crystal; symmetry; case; functional; computed band gap [eV]; experimental value
ω-Nb; -; +1.5% uniaxial strain along [1-100]; HSE06; 0.00; unstrained Nb (phase not stated): band gap 0 eV (a metal, no gap)
LaLi4In; Cmmm; -; HSE06; 0.00; -
K2ZnPbO4; P2/m; on the lattice of K2CdPbO4; PBEsol; 0.73; -
Ac2O3; P-3m1; at 8 GPa; DD-r2SCANH; 6.08; -
Hf2TiS4Se2; P3m1; on the lattice of Hf2SnS4Se2; r2SCAN+rVV10; 0.54; -
InAl6Sb3As4; C2/m; at 2 GPa; PBEsol; 0.00; -
CaCu2SiSe4; I-42m; on the lattice of CaCu2SiS4; r2SCAN+D3(BJ)-ATM; 1.45; -
SiTe; Cmc21; -; MN12-SX; 1.09; SiTe (amorphous): optical gap 1.24 eV (mobility edge to mobility edge transition, pump-probe reflectivity)
Nb2Al3; P4/m; -; LDA; 0.00; -
AlScN2; C2/m; +3% biaxial strain in the (100) plane, other dimensions held; HSE06; 1.99; -
ordered NaSn0.5Ge0.5Cl3; R3; -1% uniaxial strain along [1-100]; PBEsol0; 5.23; -
SrO3; Aea2; -; LDA; 2.16; -